| formula | space group | case | functional | remark | result |
|---|---|---|---|---|---|
| β-Ga₂O₃ | C2/m, #12 | lead on the gallium site, charge 0, spin 1/2, on the Ga site with 6 O at a mean 2.00 Å, about Cs symmetry, nucleus: Ga with 4 O at 1.81 to 1.85 Å, 3.44 Å from the atom with the most spin, mean of 2 alike | DD-PBE0 on HSE06 geometries | this charge is never the stable one; the isotropic part lacks core polarization | ⁶⁹Ga isotropic hyperfine coupling 27.1 MHz; anisotropic part (A∥ − a_iso)/2 of the ⁶⁹Ga hyperfine interaction 1.92 MHz |
| amorphous In-Zn oxide (In:Zn = 1:2) | - | O atom (bonded to 5 Zn; to 4 Zn without the defect; 2.93 Å from the defect) at an O vacancy holding one H (charge +1; as H on metal; the missing O was bonded to 5 Zn; nearest metals Zn at 1.9 Å, Zn at 2.0 Å, Zn at 2.1 Å, Zn at 2.4 Å and Zn at 2.5 Å) | r2SCAN meta-GGA | not checked against measurements; a learned potential made the glass; without the cell's charged background, about 0.2 eV higher per unit of positive charge; with the core hole its sign may differ | initial-state chemical shift of the O 1s binding energy from its mean in the defect-free film -0.12 eV; ΔE_B(O 1s, initial state) with respect to the same site in the defect-free cell 0.04 eV |
| Cu₃Al | Pmmn, #59 | free-standing (001) slab, 1.34 nm thick,, a shorter than b, 12 atomic layers, Al/Cu-terminated on both faces, cut 0.77 Å above the next Cu layer, 300 K, current along [010] | RPBE on rescaled r2SCAN geometries | not checked against measurements | ballistic electrical conductance per unit width with a rigid -0.2 eV shift of the Fermi level 13.5 G₀/nm; ballistic electrical conductance per unit width with a rigid -0.1 eV shift of the Fermi level 12.1 G₀/nm; ballistic electrical conductance per unit width with a rigid +0.1 eV shift of the Fermi level 13.8 G₀/nm; ballistic electrical conductance per unit width with a rigid +0.2 eV shift of the Fermi level 14.0 G₀/nm |
| all-amorphous Al₂O₃-on-InGa₃Zn₂O₈ stack | - | O vacancy (charge 0; 6.5 Å into the amorphous InGa3Zn2O8 from the interface; nearest its centre are Zn at 1.5 Å, Ga at 1.6 Å and O at 2.3 Å) in a stack | PBEsol on HSE06 geometries | atoms' shifts narrowly missed their lab check; one small model of the interface | defect-induced O 1s BE shift without final-state effects (one atom 3.3 Å from the defect center, lower signed value of the 2 site types there) -0.12 eV; defect-induced initial-state O 1s binding-energy shift for one atom 3.3 Å from the defect center (higher-valued of 2 site types at that distance) 0.15 eV; defect-induced O 1s BE shift without final-state effects (one atom 3.4 Å from the defect center, lower signed value of the 2 site types there) -0.20 eV; defect-induced initial-state O 1s binding-energy shift for one atom 3.4 Å from the defect center (higher-valued of 2 site types at that distance) -0.12 eV |
| ordered Hf₀.₅Zr₀.₅O₂ | Pc, #7 | magnesium–strontium defect pair (Mg_{Hf}–Sr_{Hf}), polar orthorhombic phase, Hf and Zr in alternate (001) planes, charge 0, atom: Mg with 7 O at 1.99 to 2.49 Å, part of the defect | r2SCAN meta-GGA | - | ground-state Bader charge of Mg 1.69 e |
| diffusion of the pair of substitutional Ge and a vacancy on Al sites along the coincidence interface of Al3Sc(111) with O-terminated α-quartz SiO2(0001) | - | 3:4 coincidence cell, rotation angle 30°, SiO₂ strained by 1.7% and 1.7% | RPBE | the same calculation in r2SCAN missed its lab check; an idealized interface; a lower structure may exist | ΔE_m ([101̄]) 2.37 eV; ΔE_m ([1̄21̄]) 2.37 eV; lowest-direction migration energy relative to bulk 1.32 eV; migration barrier in the easiest direction minus the bulk's, plus the segregation energy -0.85 eV |
| luzonite Ga3AlAs4 | P-43m | Cr on Ga's site, an ordered alloy | r2SCAN meta-GGA | - | nearest-neighbour Cr–As distance, charge state -2 2.49 Å; off-center displacement of Cr (charge state -2) 0.01 Å |
| theta-Al₂O₃ | C2/m, #12 | hafnium–vacancy defect pair (Hf_{Al}–V_{O}), charge 0, spin 1/2, on the Al site with 6 O at a mean 1.93 Å and the O site with 3 Al at a mean 1.79 Å, about Cs symmetry, nucleus: Al with 6 O at 1.86 to 2.02 Å, 3.21 Å from the atom with the most spin, mean of 2 alike | DD-PBE0 on HSE06 geometries | - | ²⁷Al quadrupolar coupling constant 3.40 MHz; net unpaired spin inside the atomic Voronoi polyhedron 0.002 electrons |
| hydroxylated monoclinic HfO2(001), with 7.6 bridging OH per nm² | - | band of the bend of OH bonded to two Hf (the 3rd highest in wavenumber of 3 such; 4 modes per cell), 1.1 nm² cell | HSE06-D3(BJ) | such values missed their lab check in r2SCAN+rVV10; less sure, as it couples to atoms that were held | mean harmonic wavenumber weighted by IR intensity 625 cm^-1 |
| Re | P6₃/mmc, #194 | freestanding 0.74-nm-diameter nanowire oriented along the [0001] direction, 13 atoms per unit cell | r2SCAN meta-GGA | not checked against measurements; magnetic here, unlike the bulk, perhaps spuriously | energy per atom relative to the bulk crystal at 0 K 1.718 eV atom⁻¹; effective surface energy γ_eff at 0 K (excess energy per nominal area) 3.46 J/m2 |
| Mo(110), with half a layer of O in threefold hollows (2×1) | - | band of the umbrella of CH3 bonded to N (mixed with the antisymmetric deformation of CH3 bonded to N; 2 modes per cell) at the reacting site after the step SiMe3(NMe2) → SiMe3* + NMe2*, 1.1 nm² cell | r2SCAN+rVV10 | such values missed their lab check in r2SCAN+rVV10; the product may have lower forms | mean harmonic wavenumber weighted by IR intensity 1399 cm^-1; harmonic frequency of the deuterated isotopologue (D replacing H) 1016 cm^-1 |
| bare (0001)-oriented ruthenium surface | - | C atom (bonded to 2 H and 2 C; one of 2 alike) of intact adsorbed BuSH, surface coverage 0.99 nm⁻² | r2SCAN ΔSCF on r2SCAN+rVV10 geometries | not checked against measurements; at best metastable, as a reacted form is lower; the hole is probably overscreened in this small cell | core-level C 1s binding-energy shift (relative to C bonded to 2 H and 2 C in gaseous BuSH, the lower in binding energy of 2 such, after adding the adsorbate-free surface's work function) -0.69 eV; initial-state part of the C 1s shift (relative to C bonded to 2 H and 2 C in gaseous BuSH, the lower in binding energy of 2 such, after adding the adsorbate-free surface's work function) 0.96 eV; final-state (screening) part of the C 1s shift (relative to C bonded to 2 H and 2 C in gaseous BuSH, the lower in binding energy of 2 such, after adding the adsorbate-free surface's work function) -1.65 eV |